Simulation summary

r²SCAN predicts that a (100)-oriented surface of YRhPO (P4/nmm) (11.7 Å slab) has a mean distance to the nearest neighbour of 2.232 Å, a distance between the film's outermost nuclei of 10.20 Å and a shortest distance between two atoms of 2.176 Å.
GGA-PBEsol gives a (010)-oriented surface of AgTeI (C2/m) (4.2 Å slab) a mean distance to the nearest neighbour of 2.630 Å, a distance between the film's outermost nuclei of 2.729 Å and a shortest distance between two atoms of 2.612 Å.
HSE06+D3 gives a sheet of Bi3Sb3S2Te7 (P1) (1 layer) a mean distance to the nearest neighbour of 2.820 Å, a height between the outermost atoms of 7.588 Å, a lattice constant a of 4.303 Å and a lattice constant b of 11.14 Å.
r²SCAN predicts that a (100)-oriented surface of SrAg2Bi2 (P4/nmm) (9.5 Å slab) has a mean distance to the nearest neighbour of 2.948 Å, a distance between the film's outermost nuclei of 8.150 Å and a shortest distance between two atoms of 2.798 Å.
r²SCAN gives a (100)-oriented surface of ScPd7Ga2 (I4/mmm) (8.0 Å slab) a mean distance to the nearest neighbour of 2.544 Å, a distance between the film's outermost nuclei of 6.164 Å and a shortest distance between two atoms of 2.479 Å.
GGA-PBEsol gives a (100)-oriented surface of LiEuO2 (Pnma) (5.6 Å slab) a mean distance to the nearest neighbour of 1.856 Å, a distance between the film's outermost nuclei of 4.341 Å and a shortest distance between two atoms of 1.720 Å.
r²SCAN gives the (10-11) surface of W4Ni9 (R-3m) (11.8 Å film) a mean distance to the nearest neighbour of 2.384 Å, a distance between the film's outermost nuclei of 11.28 Å and a shortest distance between two atoms of 2.276 Å.
GGA-PBEsol gives a (110)-oriented film of BaInTaO5 (approximately 11 Å thick, indexed in the ordered unit cell, with Ca on the outermost Ba sites) a mean distance to the nearest neighbour of 2.015 Å, a height between the outermost atoms of 8.847 Å and a distance from a replaced site to the nearest atom of the rest of the film of 2.223 Å.
r²SCAN predicts that the (11-20) surface of Ni3C (P6322) (6.8 Å film) has a mean distance to the nearest neighbour of 1.831 Å, a distance between the film's outermost nuclei of 5.813 Å and a shortest distance between two atoms of 1.780 Å.
GGA-PBEsol gives a (110)-oriented surface of Ti4RuCoCu2 (P4mm) (8.6 Å slab) a mean distance to the nearest neighbour of 2.464 Å, a distance between the film's outermost nuclei of 6.525 Å and a shortest distance between two atoms of 2.302 Å.
GGA-PBEsol gives a (010)-oriented surface of Bi3PS3 (P2_1/m) (6.1 Å slab) a mean distance to the nearest neighbour of 2.614 Å, a distance between the film's outermost nuclei of 4.025 Å and a shortest distance between two atoms of 2.435 Å.
r²SCAN gives a (001)-oriented surface of RhBiSe (P2_13) (6.3 Å slab) a mean distance to the nearest neighbour of 2.526 Å, a distance between the film's outermost nuclei of 4.400 Å and a shortest distance between two atoms of 2.457 Å.